When vanadium replacing Ru in B2 ruthenium aluminide (sublattice concentration 1/16) is calculated with r²SCAN+SOC, the density of states within about 0.4 eV of the Fermi level is 0.615 states/eV per atom.
When the (100) surface of Ru2WNbTa2 (space group Cmmm, #65) (6.7 Å thick) is calculated with PBEsol, the density of states within about 0.2 eV of the Fermi level is 0.852 states/eV per atom.
When iron(II) niobate (space group C2/m, #12) is calculated with PBEsol, the formation energy is -2.3 eV per atom.
We ran optB88-vdW on the (001) surface of Pd3K2Te4 (space group Fmmm, #69) (20.2 Å thick) and found that its electron affinity is 3.5 eV.